DFT results

r²SCAN+SOC run on Ag2In2Te3S (C2) (remark: The undoped crystal's own electrons and holes change the coefficient by 10 μV/K or more up to 10¹⁸ per cm³ at 600 K and up to 10¹⁹ at 900 K, and the second set's often at heavier doping and lower temperature too. Those values, of which some even have their sign reversed, hang on the gap, and on giving electrons and holes the same relaxation time. r2SCAN usually makes a gap too narrow. HSE06 gives these bands a gap of 0.94 eV) finished: intrinsic charge-carrier density (n_i, 300 K) = 1e+14 per cm³, intrinsic charge-carrier density (n_i, 600 K) = 6e+16 per cm³, intrinsic charge-carrier density (n_i, 900 K) = 7.4e+17 per cm³
r²SCAN run on SrNiSn3 (I4mm) finished: root-mean-square displacement of Sr along one axis at 298 K = 0.115 Å, root-mean-square displacement of Ni along one axis at 298 K = 0.096 Å, root-mean-square displacement of Sn along one axis at 298 K = 0.099 Å
r²SCAN+rVV10 run on AgSc5Se8 (F-43m) finished: root-mean-square displacement of Ag along one axis at 298 K = 0.131 Å, root-mean-square displacement of Sc along one axis at 298 K = 0.110 Å, root-mean-square displacement of Se along one axis at 298 K = 0.108 Å
r²SCAN+rVV10 run on Ag2ScInSe4 (I-4) finished: lattice vibrational free energy at 50 K = 22 meV/atom, lattice vibrational free energy at 100 K = 14 meV/atom, lattice vibrational free energy at 200 K = -15 meV/atom, lattice vibrational free energy at 298 K = -55 meV/atom, lattice vibrational free energy at 600 K = -222 meV/atom, lattice vibrational free energy at 1000 K = -504 meV/atom